* monoclinic ZrO2 in P21/c, (010) surface, 7.9 Å film: rigid-ion Morse (force field) γ_surf 3.82 J m⁻² [expt.: ZrO2 (monoclinic, P21/c): mean surface energy = 3.4 J/m² (surface enthalpy, anhydrous surface, averaged over facets, calorimetry on nanoparticles)]
* MoP2 in Cmc21, (010) surface, 16.7 Å film: revPBE (remark: doubtful: it includes the strain energy of another functional's geometry) γ_surf 1.11 J m⁻²
* RuIn3 in P42/mnm, (001) surface, 7.4 Å film: PBE γ_surf 1.23 J m⁻²
* Pb2SnS2Se in Cm, (010) surface, 4.3 Å film: r2SCAN (remark: doubtful: it includes the strain energy of another functional's geometry) γ_surf 0.19 J m⁻²
* A-lanthanum sesquioxide, (0001) surface, 12.1 Å film: PET-OMAD-S (machine-learned potential) γ_surf 0.51 J m⁻²
* Co3NiCu2 in C2/m, (100) surface, 6.2 Å film: PBE γ_surf 1.78 J m⁻²
* Al4PAs2Sb in R3m, (11-20) surface, 10.2 Å film: r2SCAN (remark: doubtful: it includes the strain energy of another functional's geometry) γ_surf 0.74 J m⁻²
* WSiC2 in R3m, (11-20) surface, 7.7 Å film: PBEsol γ_surf 2.18 J m⁻²
* Sc2InN3 in C2/m, (100) surface, 13.6 Å film: PBE (remark: doubtful: it includes the strain energy of another functional's geometry) γ_surf 0.88 J m⁻²
* Pt3Cd in Pm-3m, (111) surface, 11.5 Å film: r²SCAN+rVV10 (remark: doubtful: it includes the strain energy of another functional's geometry) γ_surf 1.67 J m⁻²
* Ta3CN2 in Amm2, (010) surface, 13.7 Å film: MACE-MPA-0 (machine-learned potential) γ_surf 2.34 J m⁻²
* ordered ZnS0.5Se0.5 in P3m1, (11-20) surface, 5.8 Å film: PET-OMat-S (machine-learned potential) γ_surf 0.32 J m⁻²
* Mg2Zn in P-62m, (10-10) surface, 9.3 Å film: WC (remark: doubtful: it includes the strain energy of another functional's geometry) γ_surf 0.92 J m⁻²
* ordered Ge0.5Sn0.5O2 in Cmmm, (010) surface, 6.6 Å film: rev-vdW-DF2 (remark: doubtful: it includes the strain energy of another functional's geometry) γ_surf 1.14 J m⁻²
* vacancy-ordered double perovskite Cs2PtBr6 in Fm-3m, (110) surface, 11.3 Å film: SevenNet-0 (machine-learned potential) γ_surf 0.08 J m⁻²
* TiGeO4 in Cmmm, (010) surface, 16.3 Å film: PBE γ_surf 0.83 J m⁻²
* Be2MnCo in Fm-3m, (110) surface, 5.6 Å film: PBEsol γ_surf 2.93 J m⁻²
* IrMn in P4/mmm, (110) surface, 3.7 Å film: LDA γ_surf 3.67 J m⁻²
* Li2AuGa in F-43m, (110) surface, 10.9 Å film: r²SCAN+SOC (remark: doubtful: it includes the strain energy of another functional's geometry) γ_surf 0.90 J m⁻²
* ScIn2AlN4 in Cm, (010) surface, 8.5 Å film: PET-OMAD-S+D3(BJ) (machine-learned potential) γ_surf 1.93 J m⁻²
* Zn3GeO4 in R3m, (11-20) surface, 5.1 Å film: PBE γ_surf 0.43 J m⁻²
* Mg3NiC4 in Immm, (010) surface, 10.8 Å film: PBEsol γ_surf 1.28 J m⁻²
* CdAl2HfO6 in P-3m1, (11-20) surface, 5.1 Å film: MACE-MPA-0 (machine-learned potential) γ_surf 0.78 J m⁻²
* Al5GaAs6 in P31m, (10-10) surface, 12.1 Å film: PBE γ_surf 0.64 J m⁻²
* ScIn2Cu3O6 in C2/m, (010) surface, 9.8 Å film: PW91 (remark: doubtful: it includes the strain energy of another functional's geometry) γ_surf 0.93 J m⁻²
* GeSiC in C2/m, (010) surface, 5.1 Å film: LDA (remark: doubtful: it includes the strain energy of another functional's geometry) γ_surf 1.48 J m⁻²
* stishovite (SiO2) in P42/mnm, (110) surface, 11.8 Å film: LDA (remark: doubtful: it includes the strain energy of another functional's geometry) γ_surf 1.82 J m⁻² [expt.: SiO2 (amorphous): mean surface energy = 0.26 J/m² (296 K, total surface energy, anhydrous, heat of solution)]
* FeCoPd in I4mm, (110) surface, 9.7 Å film: PBEsol γ_surf 2.24 J m⁻²
* CdSiBi2 in I-42d, (110) surface, 11.5 Å film: r2SCAN γ_surf 0.38 J m⁻²
* K5Ba2Sb3 in I4/mmm, (100) surface, 5.8 Å film: r²SCAN+D3(BJ)-ATM (remark: doubtful: it includes the strain energy of another functional's geometry) γ_surf 0.32 J m⁻²
* AuCdSn8 in C222, (010) surface, 11.8 Å film: MACE-MPA-0 (machine-learned potential) γ_surf 0.37 J m⁻²
* CoNiB in Fmmm, (110) surface, 7.1 Å film: PBEsol γ_surf 2.94 J m⁻²